DFT results

1. LaNb2Al4(100) surface (#139), slab thickness = 3.5 Å: SG4 work function φ 4.3 eV
2. Cu2ZnSnS4 (I-42m), As substituting for Cu, 1 in 10: PET-OMat-S+D3(BJ) (machine-learned potential) substitution energy E_sub 2.6 eV
3. La2PtCu3Al4 (#115), Tl_Al center (site 2 of 3), 1 out of 16: DFT-HSE06 DOS within ~0.4 eV of EF 0.527 states/eV per atom
4. Mg4In4Sn (#139), Sn_i[0] center, 27-atom simulation cell: rMS-RPBEl DOS within ~0.4 eV of EF 0.387 states/eV per atom
5. PbCd5S6 (#6): RS-DDH calculated widest DOS gap near the Fermi level EF 2.351 eV, calculated gap between the highest occupied and lowest unoccupied levels 2.351 eV
6. HfTaSSe3 (P3m1), Br substituting for S, 1 in 4: r2SCAN+D3(BJ) substitution energy E_sub -0.4 eV
7. SrCaPdGa(110) surface (#38), slab thickness = 10.7 Å: DFT-PBEsol calculated energy band gap 0.0 eV
8. CuRhSiS4 (Imma), Pb substituting for Rh, 1 in 4: r2SCAN+rVV10 substitution energy E_sub 2.9 eV
9. Nb4Rh5As5 (#82), Se_As center (8-fold site), 1 out of 15: DFT-PBEsol substitution energy E_sub 0.4 eV
10. Sc3AsTe2 (C2/c), (010) surface, 18.0 Å film: r2SCAN+SOC work function φ 3.4 eV
11. pyrite-type lead dioxide, Mn_Pb center, 1 out of 8: DFT-PBEsol net spin magnetisation per cell 2.969 μ_B, maximum site-projected spin moment 2.497 μ_B
12. MgLaSn2 (#121), Y_La center (12-fold site), 1 out of 8: DFT-r2SCAN substitution energy E_sub 0.2 eV